Q: What does r2SCAN+rVV10 give for a surface Hf atom (bonded to 5 O, and to O of the adsorbate; 0.7 Å below the adsorbate-free surface's top heavy atom) beside reacted MoO2Cl2 (split into ClMoO2 (on Hf and O) and Cl (on Hf)) on bare monoclinic HfO2(001) (coverage 0.95 per nm²) (remark: the surface is metastable, as it has a lower form; other products may be lower)?
A: The distance from Hf to its nearest bonded O neighbour is 1.92 Å, the longest Hf-O bond distance is 2.41 Å and the hafnium–oxygen bond distance to the adsorbate is 2.01 Å.